compound	case	method	remark	result
a-SiO2 with 4.1 F atoms/nm²	etch step (*O)2SiF2 + H2O(g) → (*O)SiF2(OH) + *OH (H2O breaking the Si-O back bond; once the site has reacted with 1 HF), reacting Si: initial d(Si-F) = 1.56, 1.57 Å, d(Si-O) = 1.60, 1.60 Å, 1.60 Å bond broken, 1.45 nm² supercell	r²SCAN+rVV10	this method missed its lab check on barriers; one patch of a glass that a learned potential made; one site of one small amorphous model; the surface is metastable, as it has a lower form	activation energy E_a with respect to the adsorbed reactant state 1.14 eV; energy of the transition state with respect to the infinitely separated reactants 0.64 eV; reverse barrier height 1.07 eV
(2×1)-reconstructed Ge(100) surface with each dimer atom capped by a single H	etch step (*Ge)2(*GeH)Ge• + CHF3(g) → (*Ge)2(*GeH)GeF + CHF2(g) (the dangling bond taking F from CHF3), simulation cell of 1.28 nm²	rev-vdW-DF2//r²SCAN+rVV10	r2SCAN+rVV10 missed its lab check on barriers; semilocal DFT tends to lower or remove radicals' barriers	activation energy E_a with respect to the adsorbed reactant state 1.23 eV; energy of the transition state with respect to the infinitely separated reactants 1.05 eV; backward barrier from the surface-bound products 0.53 eV; max(E_later − E_earlier) over all pairs of states on the reaction pathway, desorption included 1.23 eV
amorphous Si3N4 functionalized with NH2 (4.3/nm²) and NH (4.3/nm²)	etch step (*N)2(*NH)Si(NH2) + HCl(g) → (*N)2(*NH)SiCl + NH3(g) (HCl replacing NH2), four-coordinate Si site, Si-N = 1.71/1.71/1.81/1.85 Å in the initial state, 1.71 Å bond dissociates, 1.16 nm² periodic cell	HSE06-D3(BJ)//r²SCAN+rVV10	r2SCAN+rVV10 missed its lab check on barriers; a higher saddle may lie on the way; a proton is already shared or passed in the adsorbed state; its edge-sharing tetrahedra may be unusually reactive; one patch of a glass that a learned potential made; one site of one small amorphous model; the saddle covers only a later part of the step; the surface is metastable, as it has a lower form	activation energy E_a with respect to the adsorbed reactant state 1.68 eV